Q: What does MEAM (force field) give for TiCo (#187)?
A: The volume is 13.2 Å³ per atom.

Task: estimate the LDA result for ordered In0.5Ga0.5As (#156).
Answer: lowest optical phonon at the zone centre (negative if imaginary) 46.09 cm⁻¹